## zincblende TaC
DFT (PBEsol) results
density of states within about 0.2 eV of the Fermi level: 0.359 states/eV per atom
mean Fermi velocity: 6.961 10⁵ m/s

## CsSr2AsCl2 (P-6m2)
DFT (PBE) results
hole mass (harmonic mean over directions): 0.755 m_e